Calculated properties

## Cs2CaMgSb2 (P-4m2)
r2SCAN results
V/N: 40 Å³ per atom

## Ti2VSi3 (Amm2), -1.6% biaxial strain in the (100) plane
r2SCAN results
V/N: 14 Å³ per atom